First-principles data

Q: What does r2SCAN give for ZnAl4Sb4S in R3m?
A: The minimum optical phonon frequency ω_min at the Γ point (imaginary modes negative) is 39.72 cm-1.

Q: What does HSE06 give for monoclinic Li2MoOF5 in Cm (remark: doubtful)?
A: The average electron effective mass is 5.83 m0.

Q: What does r2SCAN give for TiC in P6/mmm?
A: The c-axis resistivity scaling figure of merit (ρ0λ) is 12.39 10⁻¹⁶ Ω m².

Task: estimate the HSE06 result for Ti3Ir2Pt in P4/mmm (+1.2% biaxial strain in the (001) plane).
Answer: minimum optical phonon frequency ω_min at the Γ point (imaginary modes negative) 56.59 cm-1

Task: estimate the BEEF-vdW result for rhombohedral Zn3GaAlO6 in R3m.
Answer: direction-averaged hole mass mh (harmonic mean) 1.112 m0

Q: What does r2SCAN give for Cs2HgClBr3 in Immm (-0.5% biaxial strain in the (100) plane)?
A: The lattice parameter along the a axis is 5.545 Å, the b is 5.586 Å, the length of lattice vector c is 17.47 Å, the volumetric mass density is 4.553 g/cc, the average nearest-neighbor distance is 3.005 Å and the minimum first-shell coordination distance d_min of Cl is 2.772 Å.

Q: What does PBEsol give for tetragonal La3Zn2Ga in P4/mmm (under biaxial strain of -0.75% in the (100) plane) (remark: without LO-TO splitting)?
A: The maximum zone-center phonon frequency (no LO-TO splitting) is 125 cm-1.

Q: What does PBEsol give for orthorhombic ZrNb2C2 in Immm?
A: The DOS within ~0.2 eV of EF is 0.317 states/eV per atom, the GH is 135.5 GPa, the VRH Young's modulus is 334.3 GPa, the direction-averaged Drude plasma frequency is 4.099 eV, the ρ0λ averaged over transport directions is 16.39 10⁻¹⁶ Ω m² and the ν_VRH is 0.233.

Task: estimate the r2SCAN result for SrZn2Cl6 in C2/m (remark: doubtful).
Answer: direction-averaged hole mass mh (harmonic mean) 2.126 m0

Task: estimate the HSEsol result for tetragonal TiNbMoSi5 in P4/mmm.
Answer: mean atomic volume 14.1 Å³/atom

Q: What does LDA (VWN) give for tetragonal Ni5SbTe2 in I4/mmm (at p = 8 GPa)?
A: The DOS within ~0.2 eV of EF is 0.684 states/eV per atom.

Q: What does Stillinger-Weber (force field) give for monoclinic Cd3HgZnSTe4 in Cm?
A: The polycrystalline transverse sound velocity is 1.788 km/s and the Debye temperature (elastic) is 190.3 K.